Calculated properties

formula, symmetry, functional, result
La2Ir2Cu, C2/c, r²SCAN, interband ε2 at 0.5 eV 40; interband ε2 at 0.75 eV 36; interband ε2 at 1 eV 29; interband ε2 at 1.25 eV 27; interband ε2 at 1.5 eV 27; interband ε2 at 2 eV 22
trigonal YSr2Se3, No. 164, r²SCAN+rVV10, interband ε2 at 3 eV 0.43; interband ε2 at 5 eV 5.6
Sn3Te2Se, Immm, r²SCAN+rVV10, interband ε2 at 0.5 eV 14; interband ε2 at 0.75 eV 24; interband ε2 at 1 eV 39; interband ε2 at 1.25 eV 52; interband ε2 at 1.5 eV 55; interband ε2 at 2 eV 52
monoclinic Sn2InGeTe4, No. 10, r²SCAN+rVV10, interband ε2 at 0.5 eV 23; interband ε2 at 0.75 eV 39; interband ε2 at 1 eV 48; interband ε2 at 1.25 eV 44; interband ε2 at 1.5 eV 43; interband ε2 at 2 eV 44